Computed values

With DD-PBE0, we obtain for interstitial H in loosely packed, low-density amorphous InGaZnO4 (5.24 g/cm³) (remark: a learned potential made the glass; not checked against measurements; in r2SCAN it would probably ionise first at some sites) a spread (1σ) over sites in the smallest single-hop diffusion barrier of H among the cations, charge state -1 of 0.29 eV.
With DD-PBE0, we obtain for V_OH defect (one H inside an O vacancy) in a-In-Ga-Zn-O with In:Ga:Zn = 2:1:2 (remark: a learned potential made the glass; not checked against measurements; in r2SCAN it would probably ionise first at some sites) a standard deviation over sites of the lowest single-hop barrier, charge +1, from H on metal to a hydroxyl of 0.31 eV.